DFT results

According to GGA-PBEsol, Ru3GaGe2 in P6/mmm (P6/mmm order with 30% unlike pairs) (remark: doubtful: a label or description may not fit the structure that was computed) has a relative energy vs. the P6/mmm ordering with 60% heteroatomic pairs of 81.94 meV atom⁻¹.